First-principles data

* atomic Ir adsorbed on Ir(111) precovered with 7.8 CO per nm², 1.03 nm² cell: rev-vdW-DF2 shortest adsorbate-surface Ir-Ir bond length 2.48 angstrom